First-principles data

Within DD-PBE0 on HSE06 geometries, Se on P's site next to a vacancy of P in zinc-blende InP in F-43m (charge +1, spin 1/2, about C1 symmetry, nucleus: In with 3 P at 2.55 to 2.60 Å and 1 In at 3.14 Å, with the most spin) (remark: this charge is never the stable one; the isotropic part lacks core polarization) is found to have an isotropic ¹¹⁵In hyperfine coupling a of 1451 MHz and an axial ¹¹⁵In hyperfine coupling b (A∥ = a + 2b) of 67.9 MHz.